DFT results

Within r²SCAN+rVV10, the reaction Hf(NEtMe)4 → C12H31HfN4* + H* (by C-H scission; Hf(NEtMe)4 = tetrakis(ethylmethylamido)hafnium) at a full inhibitor layer of ethanol (bound by EtOH → C2H5O* + ½ H2; 5.7 per nm²) on bare Ru(0001) slab (1.57 nm² supercell) (remark: an unconfirmed saddle; the inhibitors move aside, over an unknown barrier) is found to have a Bader charge of the reacting Ru atom at the transition state of 0.03 e, a Bader charge of the reacting C atom at the transition state of 0.62 e and a Bader charge of the reacting H atom at the transition state of -0.21 e.